Calculated properties

migration of Cu atoms through the bulk aluminum lattice was studied in DFT-PBEsol (remark: the same calculation in r2SCAN missed its lab check), where its migration barrier of the pair of substitutional Cu and a vacancy on Al sites equals 0.59 eV. Zr_Mo–H_ad complex in free-standing monolayer 2H-MoSe2 was studied in DFT-HSE06 (remark: depends on the cell's size; the same atoms are lower as another defect; such values missed their lab check), where its transition level above valence band (+1/0) equals -0.16 eV, its transition level below conduction band (+1/0) equals 2.14 eV and its transition level relative to the vacuum level (+1/0) equals -5.88 eV. Randomly distributed I_Ru substitutional defects in Ru (space group P6_3/mmc) (6.2 defects per 100 lattice sites, static lattice, directionally averaged) was studied in LDA + Kubo-Greenwood on PBEsol geometries, where its residual resistivity equals 56.4 μΩ cm and its residual resistivity per defect concentration equals 9.0 μΩ cm per % of sites. An O atom (bonded to 3 Ga; 3.53 Å from the defect) at interstitial H (charge -1; as H on metal; nearest metals Ga at 1.7 Å, Ga at 1.9 Å, Ga at 2.8 Å, Ga at 3.2 Å and Ga at 3.3 Å) in Ga2O3 in the amorphous phase was studied in DFT-r2SCAN (remark: such values missed their lab check; a learned potential made the glass; usually not the lowest form at this charge), where its quadrupole coupling C_Q of ¹⁷O equals 6.30 MHz and its field-gradient asymmetry η equals 0.25. Within DD-PBE0 on HSE06 geometries, the Zn_Al–Mg_Al complex in sapphire (Al2O3) (charge 0, spin 1, about C1 symmetry, nucleus: O with 3 Al at 1.86 to 1.95 Å and 1 Zn at 2.07 Å, 2.55 Å from the atom with the most spin) is found to have an isotropic ¹⁷O hyperfine coupling a of -14.1 MHz, an axial ¹⁷O hyperfine coupling b (A∥ = a + 2b) of -10.5 MHz and a net spin on the atom (in its Voronoi cell) of 0.151 electrons. Within DFT-PBEsol, the H_i–N_S complex in 2H-WS2 (2H polytype, at the measured lattice, charge 0, C3v symmetry, local vibrational mode: the 3rd highest of 4) is found to have a harmonic wavenumber of 613 cm-1. The etch step (*N)2(*NH)GaBr → the surface without it + GaBr(g) (GaBr leaving; once the site has reacted with 1 HBr) on (10-10) face of GaN with no preadsorbed species (0.99 nm² surface cell) was studied in rev-vdW-DF2//r2SCAN+rVV10 (remark: not checked against measurements; it's only for a move to another site), where its reaction energy (to the adsorbed products, before desorption) equals 3.16 eV. Within DFT-r2SCAN, zinc blende AlN co-doped with 8.33% Be and 8.33% Zr on the cation sites (fully relaxed Al40Be4Zr4N48 supercell, one special quasi-random structure) (remark: not checked against measurements) is found to have a lattice constant a of 4.396 Å. Rh–ring bond cleavage in adsorbed Rh(cyclo[CH2CH2CHCHCH2CHCHCH]) on Rh(100), giving Rh* and cyclo[CH2CH2CHCHCH2CHCHCH]* was studied in r2SCAN+rVV10//rev-vdW-DF2 (remark: this method puts whole depositions too far uphill), where its reaction energy (each species adsorbed separately) equals -0.23 eV. Within HSE06 on r2SCAN geometries, an In atom (bonded to 6 O at 2.10 to 2.30 Å) in amorphous oxide of In and Ga in the atomic ratio 2:1 (pristine, quenched model 5) (remark: such values missed their lab check, which had only other elements; a learned potential made the glass) is found to have a quadrupole coupling C_Q of ¹¹⁵In of -154 MHz. Within DFT-HSE06, W on Ti's site in tetragonal SrTiO3 (space group I4/mcm) (net spin 0 μB at charge +2 and 1 μB at charge +1) (remark: depends on the cell's size; may include a distortion of the host itself; from an extrapolated curve; such values missed their lab check) is found to have a relaxation energy (charge +1, from the geometry of charge +2) of 0.56 eV and a Huang Rhys factor (charge +1, from the geometry of charge +2) of 9.9. Within HISS, N on O's site near the interface of amorphous SiO2 on amorphous InGaZnO4 (0.3 Å into the amorphous SiO2 from interface 1, at a site bonded to 1 In + 1 Si + 1 Zn, Fermi level at the VBM of amorphous InGaZnO4, against N2 molecules and O2 molecules) (remark: one site in one model; includes a wider rearrangement of the stack; not converged with the cell's size; an unsure charge correction; its depth differs with its charge; not checked against measurements) is found to have a formation energy (charge +5) of -6.31 eV.